| compound | case | functional | remark | result |
|---|---|---|---|---|
| dissociation of adsorbed SiH into adsorbed H and Si on Mo(110) with 10.7 preadsorbed O atoms per nm² | slab area 1.12 × 10⁻¹⁴ cm² per cell | harmonic transition-state theory on optB88-vdW//rev-vdW-DF2 | the same calculation in rev-vdW-DF2 missed its lab check on clean surfaces' barriers; the layer has a lower arrangement that the search missed; the barrier may be far too high, as the path may not begin at the reactant's lowest pose; the layer rearranges into a higher form than its reference, and a lower one may exist; the saddle is mainly another motion than the bond's breaking | log10 of the forward rate constant in s⁻¹ (200 °C) 7.4; log10 of the forward rate constant in s⁻¹ (300 °C) 8.4; log10 of the forward rate constant in s⁻¹ (400 °C) 9.1 |
| the reaction Ru(Me-amd)(CO)2* → Ru(Me-amd)(CO)* + CO* on Ru(10-15) | Me-amd: N,N'-dimethylacetamidinate | harmonic transition-state theory on r2SCAN+rVV10//rev-vdW-DF2 | the same calculation in rev-vdW-DF2 missed its lab check on barriers | log10 of the forward rate constant in s⁻¹ (200 °C) 11.8; log10 of the forward rate constant in s⁻¹ (300 °C) 12.0; log10 of the forward rate constant in s⁻¹ (400 °C) 12.2; log10 of the backward rate constant in s⁻¹ (300 °C, per site at unit coverages) 10.3 |